Calculated properties

- unsupported 6-cation-layer Hf0.5Zr0.5O2 (100) slab cleaved from the monoclinic P21/c phase, alternating planes of hafnium and zirconium, uptake of 2 H2O per 27 Å² cell on each face: r2SCAN+rVV10 (remark: not checked against measurements) relative change in interlayer spacing from the bulk value for cation layers 1 and 2 (layer 1 at the surface, mean of the two faces) 0.3 %, relative change in interlayer spacing from the bulk value for cation layers 2 and 3 (layer 1 at the surface, mean of the two faces) 0.0 %, relative change in interlayer spacing from the bulk value for cation layers 3 and 4 (layer 1 at the surface, mean of the two faces) -0.1 %